When PrTm3S6 (P21/m) is calculated with HSE06 (remark: 4f levels left out), the computed Eg^dir is 1.77 eV.

When SrSnSe3 (Pnma) is calculated with r2SCAN+rVV10, the bulk modulus K is 52 GPa.

We ran HSE06 on PtSO4 (P42/m) and found that its computed electronic band gap is 4.11 eV.

We ran r²SCAN on Zr3Co8Al (R3m) and found that its saturation magnetization is 0.65 T and its degree of spin polarisation at the Fermi energy is -44 %.